Calculated properties

Q: What does HSE give for O1-TiLiS₂?
A: The calculated energy gap is 0.79 eV.

Q: What does r²SCAN give for InLu₃ in Pm3̄m, cubic?
A: The hyperbolic bandwidth is 0.00 eV, the chroma C* is 13, the lightness L* is 83, the a* value is 2, the b* is 13 and the smallest principal value of ħω_p is 3.91 eV.

Task: estimate the r2SCAN+rVV10 result for hexagonal W₃KO₉ in P6/mmm, hexagonal.
Answer: atomic volume 13.8 Å3/atom

Task: estimate the r²SCAN result for Zr₃NaN₄ in Pm3̄m, cubic.
Answer: atomic volume 11.9 Å3/atom